Calculated properties

Calculations on B5 In1 N2 Sb4 (space group P3m1) with DFT (r2SCAN) yield a calculated band gap E$_{g}$ of 0.00 eV.
Calculations on Cu5 Ni1 Sn2 (space group Pmm2) with DFT-PBEsol yield a volume of 13.6 Å^3/atom.